| Formula | Symmetry | System | Theory | Remark | Result | experiment |
|---|---|---|---|---|---|---|
| C3 Ge1 Si2 | Imm2 | - | PBE | - | density of states within about 0.2 eV of the Fermi energy 0.235 states/eV per atom | - |
| Cd3 Ga2 Pt3 | Pmm2 | - | WC | - | density of states within about 0.2 eV of the Fermi energy 0.341 states/eV per atom | - |
| Au1 Pt1 | P-6m2 | - | PBEsol | - | density of states within about 0.2 eV of the Fermi energy 0.518 states/eV per atom; Fermi velocity averaged over the Fermi surface 7.129 10⁵ m/s; GH 55.76 GPa; Young's modulus (Voigt–Reuss–Hill average) 154.6 GPa; ΔE relative to the CuPt-type structure 27.20 meV/atom; Hill-averaged Poisson ratio 0.387 | - |
| rock-salt NbC | Fm-3m | - | LDA | - | density of states within about 0.2 eV of the Fermi energy 0.362 states/eV per atom; Fermi velocity averaged over the Fermi surface 8.167 10⁵ m/s | - |
| KLaSn2Te6 | P4/mmm | - | PW91 | doubtful | density of states within about 0.2 eV of the Fermi energy 0.463 states/eV per atom | - |
| Ge2 Pd1 Sr1 Zn1 | I-4m2 | +3% axial strain in the [100] direction | PBE | doubtful | density of states within about 0.2 eV of the Fermi energy 0.348 states/eV per atom; strain-induced change in total energy 5.238 meV/atom | - |
| C1 Mo1 N1 Nb1 | P3m1 | +2.4% equibiaxial strain in (0001), other strain components zero | r²SCAN | - | density of states within about 0.2 eV of the Fermi energy 0.363 states/eV per atom | - |
| Pb2 Pt3 S1 Te1 | R3m | (0001) plane strained biaxially by +0.75% | PBE | doubtful | density of states within about 0.2 eV of the Fermi energy 0.265 states/eV per atom | - |
| TaNb4N5 | Amm2 | -0.8% biaxial strain in the (001) plane | LDA | - | density of states within about 0.2 eV of the Fermi energy 0.116 states/eV per atom | - |
| Co1 O4 Pt2 Zn1 | P2/m | -3% equibiaxial strain in (100), other strain components zero | PBEsol | - | density of states within about 0.2 eV of the Fermi energy 0.558 states/eV per atom; strain-induced change in total energy 39.66 meV/atom; mean in-plane stress (negative in compression) -21.41 GPa | - |
| Sr2MoCrO6 | P4/mmm | - | PBE | not the ground state | density of states within about 0.2 eV of the Fermi energy 0.340 states/eV per atom; DOS spin polarization near EF 31.03 %; maximum local spin moment 2.242 Bohr magnetons | - |
| face-centered cubic Au | - | - | revPBE | - | density of states within about 0.2 eV of the Fermi energy 0.294 states/eV per atom; Fermi velocity averaged over the Fermi surface 13.26 10⁵ m/s; GH 16.66 GPa; Young's modulus (Voigt–Reuss–Hill average) 47.88 GPa; elastic stiffness c11 140.1 GPa; elastic stiffness c12 120.0 GPa | shear modulus 27 GPa (fcc), Young's modulus 79 GPa (fcc), C11 191 GPa (cubic, single crystal, 298 K, adiabatic), C12 157 GPa (single crystal, 298 K, adiabatic) |
| Nb1 Re1 Se2 Te2 | P3m1 | - | PBE+D3(BJ) | - | density of states within about 0.2 eV of the Fermi energy 0.786 states/eV per atom; DOS spin polarization near EF 4.06 % | - |
| Cu2ZnGeTe4 | I-42m | - | r²SCAN | doubtful | density of states within about 0.2 eV of the Fermi energy 0.042 states/eV per atom | - |
| C5 Hf2 Nb1 Ta2 | Imm2 | - | r²SCAN | - | density of states within about 0.2 eV of the Fermi energy 0.289 states/eV per atom | - |
| Ge1 Pd2 | P6_3/mmc | - | r²SCAN | - | density of states within about 0.2 eV of the Fermi energy 0.499 states/eV per atom | - |